formula & space group & system & theory & remark & result \\
\hline
Ti3TaMn2 & - & (101) film, about 11 Å thick (on the ordered crystal's own axes) & r2SCAN & - & electronic DOS in a window of about ±0.2 eV centered on the Fermi energy 0.846 states/eV per atom; electron spin polarization in an energy window around E$_{F}$ -8.28 %; maximum local spin moment 4.120 μ_B \\
Pd$_{2}$Ni$_{6}$N & - & (111)-oriented film, slab thickness of about 8 Å, indexed in the ordered cell, Ni atoms nearest the surface replaced with V & HSE06 & - & electronic DOS in a window of about ±0.2 eV centered on the Fermi energy 0.646 states/eV per atom \\
BaPdGe$_{2}$ (11$\bar{2}$0) & R$\bar{3}$m, rhombohedral & slab thickness = 8.6 Å & r2SCAN & doubtful & electronic DOS in a window of about ±0.2 eV centered on the Fermi energy 0.538 states/eV per atom \\
MgZrPtPd (110) & F$\bar{4}$3m, cubic & slab thickness = 13.7 Å & LDA & doubtful & electronic DOS in a window of about ±0.2 eV centered on the Fermi energy 0.660 states/eV per atom \\
AgIn$_{4}$ (100) & I4/m, tetragonal & slab thickness = 3.4 Å & WC & doubtful & electronic DOS in a window of about ±0.2 eV centered on the Fermi energy 0.689 states/eV per atom \\
Sn$_{2}$S$_{3}$Te & Pmc2$_{1}$, orthorhombic & 2D form, layer count 2 & TM & - & electronic DOS in a window of about ±0.2 eV centered on the Fermi energy 0.107 states/eV per atom \\
Co$_{4}$Cu (100) & I4/m, tetragonal & slab thickness = 8.2 Å & r2SCAN+rVV10 & - & electronic DOS in a window of about ±0.2 eV centered on the Fermi energy 0.767 states/eV per atom; electron spin polarization in an energy window around E$_{F}$ -60.15 %; maximum local spin moment 2.109 μ_B \\
Sc$_{6}$Te$_{3}$SeS$_{2}$ (010) & C2/m, monoclinic & slab thickness = 5.8 Å & HSE06 & - & electronic DOS in a window of about ±0.2 eV centered on the Fermi energy 0.481 states/eV per atom \\
Au$_{6}$Ag$_{5}$Cu (001) & Immm, orthorhombic & slab thickness = 6.1 Å & r2SCAN & doubtful & electronic DOS in a window of about ±0.2 eV centered on the Fermi energy 0.339 states/eV per atom \\
Ti5VRh6 & Immm & (001) surface, 12.1 Å film & r2SCAN & - & electronic DOS in a window of about ±0.2 eV centered on the Fermi energy 0.783 states/eV per atom \\
NbMo & - & (110)-oriented film, film thickness ~9 Å & HSE06 & - & electronic DOS in a window of about ±0.2 eV centered on the Fermi energy 0.695 states/eV per atom \\
Ir$_{3}$Zn$_{2}$ (10$\bar{1}$1) & R$\bar{3}$m, rhombohedral & slab thickness = 9.4 Å & SOGGA & - & electronic DOS in a window of about ±0.2 eV centered on the Fermi energy 0.918 states/eV per atom \\